Crystal; Theory; Work of interfacial separation [J/m²]; Shortest nearest-neighbor distance across the interface [angstrom]; Interface dipole potential step ΔV [eV]
film of cubic PbTiO3(100) on Sr2Nb2O7(010), coincidence cell 2; r²SCAN+rVV10; 1.28; 2.05; 0.320